Task: estimate the DD-PBE0 result for O interstitial in an amorphous In-Ga mixed oxide (In:Ga = 1:1 by moles of metal) (at a site where it rests at charge 0 as a peroxide ion, with O bonded to In at 2.17 Å, In at 2.19 Å, and O bonded to Ga at 1.96 Å, Ga at 2.20 Å, In at 2.29 Å, Fermi level at the conduction band minimum, against ½O2) (remark: a learned potential made the glass; not checked against measurements, and a related check on crystals missed; a single hole may be bound too weakly; one site in one model).
Answer: formation energy in charge state -1 0.22 eV

Q: What does RPBE//rev-vdW-DF2 give for CH3C(CH2)C(CH3)CH3 adsorbed on the (100) facet of RuAl with Al as the terminating layer (remark: the same calculation in rev-vdW-DF2 missed its lab check)?
A: The formation energy referenced to gas-phase CH4 and H2 is 5.54 eV.

Task: estimate the rev-vdW-DF2 result for HCOO on Mo(110) with 2.7 preadsorbed CH2CHCH2 per nm² (cell cross-section 1.12 nm^2) (remark: this method missed its lab check on clean surfaces).
Answer: formation energy w.r.t. H2O(g) + CH4(g) + H2(g) -0.11 eV and change in adsorbate binding energy from the clean surface (positive = weakened, negative = strengthened) 0.05 eV

Task: estimate the rev-vdW-DF2 result for the Sc(CH3NC(CH3)NCH2) fragment adsorbed on the (111) surface of Al3Sc terminated by both aluminum and scandium (remark: this method missed its lab check).
Answer: E_f (vs. Sc(s), CH4(g), NH3(g), H2(g)) 2.66 eV

Task: estimate the RPBE//rev-vdW-DF2 result for adsorbed atomic H on Si-terminated, (112)-oriented tetragonal MoSi2 predosed with Cl to a coverage of 8.1 × 10¹⁴ atoms/cm² (cell cross-section 1.24 nm^2) (remark: the same calculation in rev-vdW-DF2 missed its lab check on clean surfaces; the surface itself rearranges; the layer has a lower arrangement that the search missed; may include a further rebuilding of the surface).
Answer: formation energy w.r.t. H2 gas -0.04 eV and change in adsorbate binding energy from the clean surface (positive = weakened, negative = strengthened) 0.43 eV

Task: estimate the RPBE//rev-vdW-DF2 result for Ru(cyclo[C(CH2)CHCHCHCH])(ads) on ruthenium (0001) (remark: the same calculation in rev-vdW-DF2 missed its lab check).
Answer: formation energy with Ru(s), CH4(g) and H2(g) as reference states 7.79 eV

Q: What does DFT-r2SCAN give for F on O's site in amorphous In-Ga-Zn oxide (In:Ga:Zn = 10:1:1) (at an O site originally bonded to In at 2.15 Å, In at 2.15 Å, In at 2.21 Å, In at 2.21 Å, Fermi level at the conduction band minimum, against ½F2 and ½O2) (remark: a learned potential made the glass; not checked against measurements; one site in one model; in a larger cell the conduction band may take its electrons)?
A: The formation energy in charge state -1 is 3.08 eV.

Task: estimate the DFT-r2SCAN result for a Ga vacancy near the interface of Al2O3 on GaN(0001) (6.1 Å into the GaN from interface 1, the Ga face, (0001), of GaN against Al2O3, at a site bonded to 4 N, Fermi level at the VBM of GaN, against α-Ga) (remark: one site in one model; not converged with the cell's size; not checked against measurements).
Answer: defect formation energy in charge state -3 11.44 eV

Q: What does rev-vdW-DF2 give for OH on Rh(111) with 6.0 preadsorbed O atoms per nm² (cell cross-section 1.01 nm^2) (remark: this method missed its lab check on clean surfaces)?
A: The formation energy referenced to gas-phase H2O and H2 is 0.36 eV and the change in adsorbate binding energy from the clean surface (positive = weakened, negative = strengthened) is 0.38 eV.

Q: What does RPBE//rev-vdW-DF2 give for Co(CH2CHCH2)(CO) adsorbed on Co(0001) (remark: the same calculation in rev-vdW-DF2 missed its lab check)?
A: The E_f (vs. Co(s), CH4(g), H2O(g), H2(g)) is 5.75 eV.

Task: estimate the RPBE//rev-vdW-DF2 result for CH3CHCH3 on (131)-oriented C54 TiSi2 with a mixed Si/Ti terminating layer (crystal axes chosen so that a < b < c) (remark: the same calculation in rev-vdW-DF2 missed its lab check).
Answer: formation energy referenced to gas-phase CH4 and H2 2.26 eV

Task: estimate the DD-PBE0 result for chlorine incorporated in place of oxygen in an amorphous oxide of In, Ga and Zn in the atomic ratio 1:1:2 (host O site with Ga/Zn/In/Zn neighbours originally at 1.90/2.08/2.09/2.25 Å, E_F at CB minimum, w.r.t. ½Cl2 and ½O2) (remark: a learned potential made the glass; not checked against measurements; one site in one model).
Answer: formation energy in charge state +1 2.05 eV

Q: What does RPBE//rev-vdW-DF2 give for Al(CH3)3Br adsorbed on the (110) facet of Al3Ta with Al as the terminating layer (remark: the same calculation in rev-vdW-DF2 missed its lab check)?
A: The E_f (vs. Al(s), HBr(g), CH4(g), H2(g)) is 0.61 eV.

Q: What does DFT-r2SCAN give for F on O's site in amorphous In-Ga-Zn oxide (In:Ga:Zn = 3:1:1) (at an O site originally bonded to In at 2.03 Å, In at 2.06 Å, In at 2.09 Å, Fermi level at the conduction band minimum, against ½F2 and ½O2) (remark: a learned potential made the glass; not checked against measurements; one site in one model; includes a lasting rearrangement of the glass)?
A: The formation energy in charge state -1 is 1.06 eV.

Q: What does DD-PBE0 give for fluorine incorporated in place of oxygen in an amorphous oxide of In, Ga and Zn in the atomic ratio 2:1:3 (average over sites, Fermi energy at the conduction band bottom, with respect to ½F2 and ½O2) (remark: a learned potential made the glass; not checked against measurements)?
A: The formation energy in charge state +1 is -0.86 eV.

Q: What does rev-vdW-DF2 give for CHCHCHCHCHCHCHCH adsorbed on Cu(111) (remark: this method missed its lab check)?
A: The formation energy referenced to gas-phase CH4 and H2 is 9.91 eV.